First-principles data

crystal; symmetry; functional; result
LiCdF₄; P1̄, No. 2; r2SCAN; "me* at 6° from the ab-plane normal 4.0 mₑ; me* at 8° from b 22 mₑ; me* at 3° from a 39 mₑ"
Bi₆Zn₃Fe₄O₂₄; P1̄, No. 2; r2SCAN+U; "me* at 19° from the ab-plane normal 0.30 mₑ; me* perpendicular to that axis 0.32 mₑ"
thallium tetrafluoroaluminate; P4/mmm, No. 123; r2SCAN; "conduction-band effective mass parallel to the ab plane 0.41 mₑ; conduction-band effective mass along c 2.2 mₑ"
Ca3Al2Sb4; C2/c; r2SCAN+rVV10; "electron eff. mass (2° off the (100) normal) 0.52 mₑ; electron effective mass along [010] 0.58 mₑ; conduction-band effective mass at 2° from the c axis 0.79 mₑ"
K2Fe(SeO4)2·2H2O; P-1; r2SCAN+U; "me* at 14° from a 0.54 mₑ; me* at 13° from [111] 0.59 mₑ; effective electron mass m*e (∥ [011̄]) 0.69 mₑ"
Rb₂BaCr₂O₈; R3̄m, No. 166; r2SCAN; "conduction-band effective mass parallel to the ab plane 4.7 mₑ; conduction-band effective mass along c 4.4 mₑ"
Cs₃TlO₃; C2/m, No. 12; r2SCAN+rVV10; "me* at 11° from [101] 0.45 mₑ; electron effective mass along [010] 0.50 mₑ; me* at 6° from [101̄] 0.69 mₑ"
TlCoUSe₃; Cmcm, No. 63; r2SCAN+rVV10; "conduction-band effective mass along c 2.9 mₑ; electron effective mass along [010] 3.3 mₑ; electron effective mass me* along the a direction 3.3 mₑ"
RbLiO; Pnma; r2SCAN; "conduction-band effective mass along c 0.37 mₑ; electron effective mass along [010] 0.47 mₑ; electron effective mass me* along the a direction 0.48 mₑ"
Sr₂NpO₂N₂; I4/mmm, No. 139; r2SCAN; conduction-band effective mass parallel to the ab plane 1.1 mₑ
RbAgYBr₅; C2/c, No. 15; r2SCAN+rVV10; "me* at 11° from the ab-plane normal 0.50 mₑ; electron effective mass along [010] 0.79 mₑ; me* at 11° from a 1.2 mₑ"
Tl₃Sn₂TaS₆; C2/m, No. 12; r2SCAN+rVV10; "electron effective mass me* along the a direction 0.68 mₑ; electron effective mass along [010] 0.75 mₑ; electron effective mass perpendicular to the ab plane 4.8 mₑ"
Y₃GeO₅(OH)₃; P2₁/m, No. 11; r2SCAN; "conduction-band effective mass at 12° from the c axis 0.50 mₑ; me* perpendicular to that axis 0.53 mₑ"
NiVF₆; P1̄, No. 2; r2SCAN+U; "me* at 6° from a 18 mₑ; me* at 8° from [11̄1̄] 49 mₑ"
CsBi₂Br₇; P1̄, No. 2; r2SCAN+rVV10; "me* at 15° from [101̄] 0.87 mₑ; me* at 24° from [101] 1.9 mₑ; electron effective mass at 14° from the normal to the ac plane 5.6 mₑ"
Ra₂SrV₂O₈; R3m, No. 160; r2SCAN; "conduction-band effective mass parallel to the ab plane 3.1 mₑ; conduction-band effective mass along c 2.9 mₑ"
RbSrAlF₆; Imma, No. 74; r2SCAN; "electron effective mass me* along the a direction 0.52 mₑ; electron effective mass along [010] 0.56 mₑ; conduction-band effective mass along c 0.56 mₑ"
HfTe5; Cm; r2SCAN+rVV10; "electron effective mass along [010] 0.10 mₑ; electron effective mass me* along the a direction 0.13 mₑ; electron effective mass perpendicular to the ab plane 1.1 mₑ"
Rb2MgHf2Se6; C2/m; r2SCAN+rVV10; "electron effective mass me* along the a direction 0.53 mₑ; electron effective mass along [010] 0.61 mₑ; electron effective mass perpendicular to the ab plane 2.5 mₑ"
NpSe2S; P21/m; r2SCAN+rVV10; "electron effective mass along [010] 4.9 mₑ; electron effective mass me* along the a direction 7.3 mₑ"
KNb2Cl11; P-1; r2SCAN+rVV10; "me* at 18° from [110] 1.3 mₑ; me* at 19° from [11̄0] 1.7 mₑ"
Ra₂AmSbO₆; R3̄m, No. 166; r2SCAN; "conduction-band effective mass parallel to the ab plane 3.1 mₑ; conduction-band effective mass along c 2.3 mₑ"
NaBaAlF₆; Pna2₁, No. 33; r2SCAN; "electron effective mass me* along the a direction 0.52 mₑ; electron effective mass along [010] 0.56 mₑ; conduction-band effective mass along c 0.60 mₑ"
ZnMn3F8; C222; r2SCAN+U; "conduction-band effective mass along c 0.55 mₑ; electron effective mass along [010] 0.56 mₑ; electron effective mass me* along the a direction 0.61 mₑ"